{"formula": "CdMg₄Se₅", "sg": "Cmc2₁, no. 36", "xc": "hybrid DFT (HSE06)", "calculated least direct gap [eV]": 3.11}
{"formula": "tetragonal GeO₂", "xc": "DFT (r2SCAN)", "calculated least direct gap [eV]": 2.51, "experiment": "optical gap 5.35 eV (rutile, direct-allowed transition)"}
{"formula": "RbSbSe₂", "sg": "C2/c, no. 15", "xc": "r2SCANh", "calculated least direct gap [eV]": 2.27, "calculated band gap with spin-orbit coupling [eV]": 2.14, "density [g/cm³]": 4.11, "energy above competing phases [meV/atom]": -14}
{"formula": "Ga₂SiSe", "sg": "I4̄2d, no. 122", "xc": "hybrid DFT (HSE06)", "calculated least direct gap [eV]": 1.92, "calculated band gap with spin-orbit coupling [eV]": 1.69}
{"formula": "Sr3Bi2Se6", "sg": "Cmcm", "xc": "HSE06+D3", "calculated least direct gap [eV]": 2.32, "calculated band gap with spin-orbit coupling [eV]": 1.42, "density [g/cm³]": 6.14, "energy above competing phases [meV/atom]": 51}
{"formula": "antifluorite Na2S", "sg": "Fm-3m", "xc": "hybrid DFT (HSE06)", "calculated least direct gap [eV]": 3.55}
{"formula": "In₂MgGeN₄", "sg": "I4̄2m, no. 121", "xc": "hybrid DFT (HSE06)", "calculated least direct gap [eV]": 1.94}
{"formula": "Zn₂Si₂As₃P", "sg": "C2, no. 5", "xc": "hybrid DFT (HSE06)", "calculated least direct gap [eV]": 1.77, "calculated band gap with spin-orbit coupling [eV]": 1.71}
{"formula": "TiSnO4", "sg": "P-421m", "xc": "hybrid DFT (HSE06)", "calculated least direct gap [eV]": 3.53, "density [g/cm³]": 5.72, "energy above competing phases [meV/atom]": 52}
{"formula": "BaInF5", "sg": "P21/c", "xc": "hybrid DFT (HSE06)", "calculated least direct gap [eV]": 7.23}
{"formula": "YInN2", "sg": "Pmma", "xc": "hybrid DFT (HSE06)", "calculated least direct gap [eV]": 1.46}
{"formula": "SnZnSb₂", "sg": "I4̄2d, no. 122", "xc": "DFT (r2SCAN)", "calculated least direct gap [eV]": 0.18, "experiment": "band gap 0.4 eV (chalcopyrite)"}
{"formula": "TiCuF₆", "sg": "P1̄, no. 2", "xc": "hybrid DFT (HSE06)", "calculated least direct gap [eV]": 4.52}
{"formula": "ErSF", "sg": "P4/nmm", "xc": "DFT (r2SCAN)", "remark": "4f levels left out", "calculated least direct gap [eV]": 1.76}
{"formula": "Ca4Nb2O9", "sg": "P21/c", "xc": "hybrid DFT (HSE06)", "calculated least direct gap [eV]": 5.07, "density [g/cm³]": 4.25, "energy above competing phases [meV/atom]": -37}
{"formula": "Zn₂AgBO₄", "sg": "I4̄2m, no. 121", "xc": "hybrid DFT (HSE06)", "calculated least direct gap [eV]": 3.15, "calculated band gap with spin-orbit coupling [eV]": 2.13}